Calculated properties

When the elementary step SiBr2N(CH3)2* + * → N(CH3)2* + SiBr2* on Si-terminated NbSi2(10-12) is calculated with rev-vdW-DF2, the breaking N-Si bond distance at the TS is 3.00 Å, the absolute value of the transition-state imaginary frequency, frozen slab is 35 1/cm, the net adsorbate charge at the transition state from Bader analysis is -0.90 e and the change in forward activation energy on including zero-point energy is -0.05 eV.
When the reaction SiN(C(CH3)(NCH(CH3)2))(CH(CH3)2)* → iPr-amd* + Si* on Ni/Si-terminated NiSi(111) (iPr-amd: N,N'-diisopropylacetamidinate) is calculated with rev-vdW-DF2 (remark: the barrier may be too low, as DFT didn't follow the whole path), the breaking N-Si bond distance at the TS is 2.61 Å, the absolute value of the transition-state imaginary frequency, frozen slab is 41 1/cm, the net adsorbate charge at the transition state from Bader analysis is -0.55 e and the change in forward activation energy on including zero-point energy is -0.06 eV.